Q: What does HSE06 give for Cs₂RbCdGaTe₄ [P2₁2₁2₁, no. 19]?
A: The computed direct band gap is 2.67 eV, the ρ_calc is 4.49 g/cm³ and the ΔE vs. competing phases is 0 meV atom⁻¹.

Task: estimate the HSE06 result for ThCoBi [F4̄3m, no. 216].
Answer: computed direct band gap 1.63 eV

Task: estimate the r2SCANh result for Bi₂FeGaO₆ [R3, no. 146].
Answer: computed direct band gap 3.19 eV, computed energy gap including spin-orbit interaction 3.03 eV, ρ_calc 8.64 g/cm³ and ΔE vs. competing phases 44 meV atom⁻¹

Task: estimate the HSE06 result for ZnBe₃Te₄ [P4̄3m, no. 215].
Answer: computed direct band gap 2.70 eV

Q: What does HSE06 give for ordered Na₀.₅Li₀.₅BeAs [P4/nmm, no. 129]?
A: The computed direct band gap is 1.76 eV.

Task: estimate the HSE06+D3 result for (SF₃)(BF₄) [Pnma, no. 62].
Answer: computed direct band gap 7.63 eV, ρ_calc 2.38 g/cm³ and ΔE vs. competing phases -19 meV atom⁻¹

Task: estimate the HSE06 result for Y₄O₄S₃ [Amm2, no. 38].
Answer: computed direct band gap 3.09 eV and computed energy gap including spin-orbit interaction 3.08 eV

Q: What does HSE06 give for NOF [Pnma]?
A: The computed direct band gap is 4.73 eV.